Compound & System & Theory & Remark & Base-10 logarithm of the per-site reverse rate constant in s⁻¹ at 300 °C and unit coverages \\
\hline
reaction Ru(cymene)* + O* → Ru(cyclo[C(CH(CH3)2)CHCHC(CH2)CHCH])* + OH* on Ru(0001) & cymene: p-cymene & harmonic transition-state theory on RPBE//rev-vdW-DF2 & an adsorbate's ring lies on the surface, and has nearly left its metal; no saddle, and the path may rise further & 11.2 \\